First-principles data

PBEsol gives ScHf₂Nb [Pmm2] (remark: doubtful: it includes the strain energy of another functional's geometry) a formation energy per atom of 0.11 eV per atom.
revPBE gives Ti₂TaNbSe₈ [C2/m] (remark: doubtful: it includes the strain energy of another functional's geometry) a formation energy per atom of -0.71 eV per atom.
LDA predicts that TaSbS₅ [I4mm] (remark: doubtful: it includes the strain energy of another functional's geometry) has a formation energy per atom of -0.25 eV per atom.
PET-OMat-S (machine-learned potential) predicts that ZrPtS₄ [P2/m] (remark: doubtful: it includes the strain energy of another functional's geometry) has a formation energy per atom of -0.86 eV per atom.
r2SCAN predicts that HfZrS₃Se [P3m1] (remark: doubtful: it includes the strain energy of another functional's geometry) has a formation energy per atom of -1.76 eV per atom.
LDA predicts that In₂GaAs₃ [Imm2] (remark: doubtful: it includes the strain energy of another functional's geometry) has a formation energy per atom of -0.23 eV per atom.
optB88-vdW predicts that Au2ClBr [P3m1] has a formation energy per atom of -0.02 eV per atom.
MACE-MPA-0 (machine-learned potential) predicts that InNa3S2 [Pmmm] has a formation energy per atom of -0.63 eV per atom.
MS2 gives ThRu₂Si₂ [I4/mmm] a formation energy per atom of -0.83 eV per atom.
PBEsol gives Cd₅ZnO₆ [P3̄m1] a formation energy per atom of -1.11 eV per atom.
MACE-MPA-0 (machine-learned potential) gives Cd₂Zn₂S₃Se [P3m1] a formation energy per atom of -0.68 eV per atom.
PBE predicts that MoNbN2 [P3m1] (remark: doubtful: it includes the strain energy of another functional's geometry) has a formation energy per atom of -0.48 eV per atom.
r2SCAN gives Hf₄Zr₃N₇ [R3̄m] a formation energy per atom of -2.00 eV per atom.
r2SCAN gives Mo₅Ge₃ [P6₃/mcm] a formation energy per atom of 0.01 eV per atom.
revTPSS gives InAl₃O₆ [R3] a formation energy per atom of -2.67 eV per atom.
r2SCAN predicts that W₂CrO₉ [P4/mmm] has a formation energy per atom of -1.87 eV per atom.
PBEsol gives GeBiTe₂ [C2/m] a formation energy per atom of -0.04 eV per atom.
PBEsol gives WMo5N6 [C2/m] a formation energy per atom of -0.57 eV per atom.
TPSS predicts that ScGaN₂ [P4/mmm] (remark: doubtful: it includes the strain energy of another functional's geometry) has a formation energy per atom of -0.97 eV per atom.
MS2 predicts that Sn₂Sb₂Te₅ [P1̄] (39% unlike-species pairs, P1̄ ordering) (remark: doubtful: it includes the strain energy of another functional's geometry) has a formation energy per atom of -0.15 eV per atom.
PBE predicts that ZrNbN₂ [P4/mmm] (remark: doubtful: it includes the strain energy of another functional's geometry) has a formation energy per atom of -1.36 eV per atom.
PET-OMat-S (machine-learned potential) predicts that Nb₄WCN₄ [R3m] has a formation energy per atom of -0.64 eV per atom.
PBEsol predicts that Mg2HfZrO6 [P4/mmm] has a formation energy per atom of -2.66 eV per atom.
PET-MAD-S 1.6 (machine-learned potential) gives LiSbTa₂N₄ [I4̄m2] a formation energy per atom of -0.50 eV per atom.
PW91 predicts that HfSnSi2O8 [I-4m2] (remark: doubtful: it includes the strain energy of another functional's geometry) has a formation energy per atom of -2.60 eV per atom.
PBE predicts that Ba2SrIrO6 [Fm-3m] (remark: not the ground state; doubtful: it includes the strain energy of another functional's geometry) has a formation energy per atom of -2.03 eV per atom.
MACE-MPA-0 (machine-learned potential) gives Lu₄ZrO₄Se₄ [C2/m] a formation energy per atom of -2.78 eV per atom.
optB88-vdW predicts that LiLu₄InS₈ [F4̄3m] has a formation energy per atom of -1.98 eV per atom.
LAK gives YAl₂N₃ [P3m1] a formation energy per atom of -1.34 eV per atom.
WC gives TiCrN [P3m1] (remark: doubtful: it includes the strain energy of another functional's geometry) a formation energy per atom of -0.96 eV per atom.
SevenNet-l3i5 (machine-learned potential) gives FeCoB₂ [P2₁/m] a formation energy per atom of -0.40 eV per atom.
PET-OMat-S (machine-learned potential) gives AuCdSb₃ [I4mm] (remark: doubtful: it includes the strain energy of another functional's geometry) a formation energy per atom of 0.09 eV per atom.